Simulation summary

According to optB88-vdW, zirconium substituting for tantalum (Zr(Ta)) in tetragonal ScSiGeTaO8 in I-4m2 (1 in 4) (remark: doubtful: it includes the strain energy of another functional's geometry) has a substitutional energy of 0.22 eV.

At the LDA level, selenium substituting for sulfur (Se(S)) in monoclinic Sc4InS2 in P2_1/m (1 in 8) (remark: doubtful: it includes the strain energy of another functional's geometry) shows a substitutional energy of 1.31 eV.

At the HSE06 level, gold substituting for copper (Au(Cu)) (next to 8 Al and 4 Pt) in tetragonal Pt3Cu2Al3 in P4mm (1 in 8) shows a substitutional energy of -0.37 eV.

At the PBEsol level, niobium substituting for molybdenum (Nb(Mo)) in double perovskite strontium iron molybdenum oxide in I4/m (1 in 4) shows a substitutional energy of -2.26 eV.

At the MS-B86bl level, chlorine substituting for selenium (Cl(Se)) (site 1 of 3) in trigonal CdHgSeTe in P3m1 (1 in 9) (remark: doubtful: it includes the strain energy of another functional's geometry) shows a substitutional energy of -0.08 eV.

According to r2SCAN, Zn substituting for Al in In3AlAsSb3 in P3m1 (1 in 4) has a substitutional energy of 0.44 eV.

According to optPBE-vdW, nitrogen substituting for sulfur (N(S)) (site 2 of 3) in triclinic Pt4S3Se4Te in P1 (1 in 6) (remark: doubtful: it includes the strain energy of another functional's geometry) has a substitutional energy of 3.48 eV.

At the r2SCAN level, Cu substituting for Au in Ba2Pd4AuGe3 in P-4m2 (1 in 4) shows a substitutional energy of 0.46 eV.

At the LDA level, manganese substituting for iron (Mn(Fe)) in monoclinic FeCo2AlC in P2/m (1 in 6) (remark: doubtful: it includes the strain energy of another functional's geometry) shows a substitutional energy of 0.16 eV.

At the r²SCAN+rVV10 level, antimony substituting for magnesium (Sb(Mg)) in orthorhombic MgVO3 in Cmcm (1 in 6) shows a substitutional energy of 5.79 eV.

According to SOGGA, Mg substituting for Ag (4-fold site) in Sr2Ag3InBi4 in C222 (1 in 9) (remark: doubtful: it includes the strain energy of another functional's geometry) has a substitutional energy of -0.28 eV.

At the r²SCAN+D3(BJ)-ATM+SOC level, calcium substituting for yttrium (Ca(Y)) (next to 6 Zn) in hexagonal YZnSn in P6_3/mmc (1 in 12) (remark: doubtful: it includes the strain energy of another functional's geometry) shows a substitutional energy of 0.46 eV.

According to HSE06, antimony substituting for indium (Sb(In)) in cubic Pd3In in Pm-3m (1 in 8) has a substitutional energy of -0.17 eV.

At the r²SCAN+D3(BJ)-ATM level, antimony substituting for selenium (Sb(Se)) (site 1 of 6) in triclinic NbMo3Se6Te2 in P1 (1 in 12) (remark: doubtful: it includes the strain energy of another functional's geometry) shows a substitutional energy of 1.80 eV.

According to vdW-DF-cx, S substituting for O (next to 1 V) in CaV2O5 in Pmmn (1 in 20) (remark: not the ground state; doubtful: it includes the strain energy of another functional's geometry) has a substitutional energy of 3.09 eV.

At the LAK level, mercury substituting for aluminum (Hg(Al)) (site 1 of 3) in monoclinic InGa4Al3As8 in Pm (1 in 6) (remark: doubtful: it includes the strain energy of another functional's geometry) shows a substitutional energy of 2.58 eV.